| compound | space group | method | result |
|---|---|---|---|
| triclinic Fe$_{2}$Ti$_{3}$SnP$_{6}$O$_{24}$ | P1 | HSE06 | magnitude of the largest Fe magnetic moment within atomic spheres 3.53 μ_B; magnitude of the largest Ti magnetic moment within atomic spheres 0.68 μ_B |
| tetragonal Zn$_{3}$Pd | I4/mmm | r2SCAN | formation energy per atom -0.36 eV per atom |
| tetragonal InCd$_{2}$Rb$_{2}$Cl$_{7}$ | I4/mmm | r2SCAN+rVV10 shifted to the HSE06 gap | RI at 589 nm (polarization ⊥ c) 1.84; real part of the refractive index for E ∥ c at 589 nm 1.85 |
| Na5MnO4 | Pmn21 | r2SCAN+U | maximum spin moment within an atomic sphere 3.18 μ_B; energy by which the best altermagnetic configuration is favored over the best non-altermagnetic one -1.9 meV per magnetic atom |
| orthorhombic RhRu$_{2}$La$_{4}$ | Fdd2 | r2SCAN | average volume per atom 25.8 Å^3/atom |
| hexagonal Ni$_{9}$Ca$_{5}$P$_{7}$ | P$\bar{6}$ | r2SCAN | average volume per atom 15.4 Å^3/atom |
| rhombohedral ZnBiO$_{3}$ | R3 | r2SCAN | C15 -20.2 GPa |
| perovskite europium manganite | - | r2SCAN+U | Eu 5d electron count per atom (filled states) 1.0; occupied Eu 5d band center relative to the Fermi level -4.27 eV; Eu 4f electron count per atom (filled states) 6.4; occupied Eu 4f band center relative to the Fermi level -0.96 eV; Mn 3d electron count per atom (filled states) 4.9; occupied Mn 3d band center relative to the Fermi level -4.54 eV |
| tetragonal AuCs$_{2}$H$_{5}$ | I4mm | r2SCAN | computed VBM–CBM gap 1.67 eV |
| ScMgAg4 | C2/m | r2SCAN | average Bader charge of Sc 1.58 e; average Bader charge of Mg 1.57 e; average Bader charge of Ag -0.79 e |
| NaLiSb2S4 | C2 | r2SCAN + spin-orbit coupling | spin splitting of the valence band 0.00 meV; conduction band spin-splitting energy 75 meV |
| orthorhombic thallium fluoroberyllate | Pnma | r2SCAN | bulk-to-shear modulus ratio 3.54; longitudinal speed of sound 2.51 km s⁻¹; transverse acoustic velocity 1.14 km s⁻¹; average acoustic velocity 1.28 km s⁻¹; Debye temp. 150 K; minimal lattice thermal conductivity (k$_{min}$) 0.41 W m-1 K-1 |
| FeV2O6 | C2/c | r2SCAN+U | C44 19.8 GPa; C55 30.2 GPa; C66 9.3 GPa; C15 -3.8 GPa; C25 -6.7 GPa; C35 -1.2 GPa |
| C14H15N3O5S2 | P1 | HSE06 | computed VBM–CBM gap 2.92 eV |
| orthorhombic Ga$_{2}$Zn$_{2}$Ti$_{3}$ | Cmmm | r2SCAN | Ga quadrupolar coupling magnitude 31.5 MHz; maximum gallium nuclear quadrupole resonance (NQR) frequency 16.1 MHz |
| orthorhombic SrLiGe$_{2}$ | Pnma | r2SCAN | bare plasma frequency ω$_{pl}$ 3.14 eV; root-mean-square Fermi velocity 5.73 ×10⁵ m/s; resistivity–mean free path product (ρλ) 31.9 ×10⁻¹⁶ Ω m²; lowest Drude plasma frequency 1.36 eV; maximum plasma energy ħω_p 3.98 eV; product of bulk resistivity and mean free path (ρ$_{0λ}$) along the optimal axis 22.0 ×10⁻¹⁶ Ω m² |
| orthorhombic Ir$_{2}$Ho$_{3}$Ge$_{3}$ | Cmcm | r2SCAN | density of electronic states at ε$_{F}$ 0.37 per eV per atom |
| tetragonal AgPd$_{9}$V$_{2}$ | P4/mmm | r2SCAN | average Bader charge of V 1.30 e; average Bader charge of Pd -0.30 e; average Bader charge of Ag 0.11 e |
| CsLiTl2Se2 | Pmc21 | r2SCAN+rVV10 | VBM-referenced center of mass of the occupied Se 4p partial DOS -1.27 eV |
| MgZn2-type Re$_{2}$Tb | - | r2SCAN | average QTAIM atomic volume of Tb 15.4 Å3; average QTAIM atomic volume of Re 20.2 Å3 |
| alpha-Fe$_{2}$O$_{5}$P | - | r2SCAN+U shifted to the HSE06 gap | long-wavelength refractive index 1.96; electronic dielectric constant 3.86; RI at 589 nm 2.19; long-wavelength Δn 0.123; birefringence at 589 nm 0.443; optical absorption edge at 1 μm⁻¹ (direct transitions only) 2.01 eV |
| orthorhombic Ti$_{2}$Ca$_{3}$O$_{7}$ | Cmcm | r2SCAN | m$_{h}$* along b 3.3 m_e; hole mass parallel to the c-axis 5.9 m_e; a-axis hole mass m$_{h}$,a 16 m_e |
| monoclinic PdCoAs$_{4}$ | P2/m | r2SCAN | formation energy per atom -0.29 eV per atom |
| orthorhombic NbPaO$_{5}$ | P222$_{1}$ | r2SCAN + spin-orbit coupling | E$_{g}$ (r2SCAN+SOC) 2.79 eV |
| orthorhombic Ga$_{2}$Sr$_{2}$S$_{5}$ | Pbca | r2SCAN | conduction-band density-of-states effective mass 0.87 m_e; conduction-band effective DOS at room temperature 2e+19 per cm³; energy distance from the lowest conduction band to the next 0.00 eV; effective mass of holes 1.2 m_e; valence-band density-of-states effective mass 1.5 m_e; valence-band effective DOS at room temperature 4.8e+19 per cm³ |
| tetragonal InAg$_{7}$Sr$_{2}$ | P$\bar{4}$m2 | r2SCAN | reflectivity at 450 nm 73 %; reflectivity at 550 nm 74 %; reflectivity at 633 nm 79 %; reflectivity at 650 nm 80 % |
| rhombohedral Au$_{12}$Cu$_{6}$Ge | R$\bar{3}$ | r2SCAN | computed band gap with SOC 0.00 eV |
| orthorhombic Hg$_{2}$TlCsSe$_{4}$ | I222 | r2SCAN+rVV10 | B$_{0}$ 18 GPa |
| hexagonal CuFe$_{3}$Zr$_{3}$Ge$_{2}$ | P$\bar{6}$2m | r2SCAN | real permittivity ε′ at 633 nm 6.3; absorptive part ε$_{2}$ of the complex permittivity for 633 nm light 20 |
| Sr3CaIr8 | R3m | r2SCAN | absolute value of the spin moment μ$_{S}$ at the Ir site (SOC included) 0.08 μ_B; total spin moment M$_{spin}$ with spin–orbit coupling (SOC) 0.63 μB per formula unit |
| monoclinic CsGeVI$_{6}$ | C2 | r2SCAN+U+rVV10 | formation energy per atom -0.71 eV per atom |
| tetragonal Rh$_{2}$NiY$_{3}$ | P4/mmm | r2SCAN | C11 154 GPa; C12 83.7 GPa; C13 79.0 GPa; C33 162 GPa; C44 37.2 GPa; C66 34.6 GPa |